Calculated properties

Within r²SCAN+rVV10, Sc$_2$NiAs (Amm2, no. 38) (-1% biaxial strain in the (001) plane) is found to have a mean density of states in a window of roughly ±0.2 eV centred on E$_F$ of 0.527 states/eV per atom and an average electron speed at the Fermi level of 3.085 10⁵ m/s.
Within GFN1-xTB (tight binding), anti-CdI2-type Ti2O (P-3m1) (+2% uniaxial strain along [1-100], other dimensions held) is found to have a mean density of states in a window of roughly ±0.2 eV centred on E$_F$ of 2.385 states/eV per atom, an average electron speed at the Fermi level of 0.783 10⁵ m/s, an energy difference ΔE with respect to the unstrained lattice of 4.390 meV/atom and a stress along the uniaxial loading direction (positive for tension) of 4.745 GPa.
WPtCu (P4/nmm, no. 129) (-1% biaxial strain in the (110) plane) was studied in HSE06 hybrid DFT, where its mean density of states in a window of roughly ±0.2 eV centred on E$_F$ equals 0.331 states/eV per atom, its energy difference ΔE with respect to the unstrained lattice equals 2.498 meV/atom and its direction-averaged in-plane stress σ$_{ip}$ (positive for tension) equals -2.886 GPa.
Within OFR2, AuNi (Pm$\bar{3}$m, no. 221) is found to have a mean density of states in a window of roughly ±0.2 eV centred on E$_F$ of 1.263 states/eV per atom and an average electron speed at the Fermi level of 2.741 10⁵ m/s.
Within revTPSS, Ta$_4$Pd (I4/mmm, no. 139) is found to have a mean density of states in a window of roughly ±0.2 eV centred on E$_F$ of 0.997 states/eV per atom.
When unstrained Co2MnGa (L21, Fm-3m) is measured, the ordered moment is 3 μB (for Mn). Within optB86b-vdW, Heusler Co$_2$MnGa (+1.6% uniaxial strain along [110], other dimensions held) is found to have a mean density of states in a window of roughly ±0.2 eV centred on E$_F$ of 0.601 states/eV per atom, an average electron speed at the Fermi level of 1.841 10⁵ m/s, a spin polarization near E$_F$ of 71.21 % and a highest spin magnetic moment among all atomic sites of 2.712 Bohr magnetons.
Within GGA-PBEsol, Y2Ga (I4/mmm) is found to have a mean density of states in a window of roughly ±0.2 eV centred on E$_F$ of 0.871 states/eV per atom, an average electron speed at the Fermi level of 2.693 10⁵ m/s, a shear modulus (VRH average) of 34.32 GPa, an E$_{Hill}$ of 85.89 GPa, a single-crystal elastic constant C11 of 98.43 GPa and a single-crystal elastic constant C12 of 23.57 GPa.
Within HSE06 hybrid DFT, ScAgPdIn (I$\bar{4}$m2, no. 119) (on the lattice of ScIrPdIn) is found to have a mean density of states in a window of roughly ±0.2 eV centred on E$_F$ of 0.335 states/eV per atom and an average electron speed at the Fermi level of 6.144 10⁵ m/s.
CaCuGeSi$_2$ (I4mm, no. 107) (on the lattice of CaPtGeSi2) was studied in optB88-vdW, where its mean density of states in a window of roughly ±0.2 eV centred on E$_F$ equals 0.236 states/eV per atom.
Within DFT-LDA, Ta2Nb (P4/nmm) is found to have a mean density of states in a window of roughly ±0.2 eV centred on E$_F$ of 1.369 states/eV per atom.
Within HSE06 hybrid DFT, Ba$_4$Au (Pm$\bar{3}$m, no. 221) is found to have a mean density of states in a window of roughly ±0.2 eV centred on E$_F$ of 0.670 states/eV per atom, a shear modulus (VRH average) of 7.95 GPa, an E$_{Hill}$ of 20.02 GPa, a single-crystal elastic constant C11 of 25.21 GPa, a single-crystal elastic constant C12 of 8.21 GPa and a single-crystal elastic constant C44 of 7.60 GPa.
MgTiCuZn (F$\bar{4}$3m, no. 216) (at 15 GPa) was studied in DFT-LDA, where its mean density of states in a window of roughly ±0.2 eV centred on E$_F$ equals 0.478 states/eV per atom and its average electron speed at the Fermi level equals 4.430 10⁵ m/s.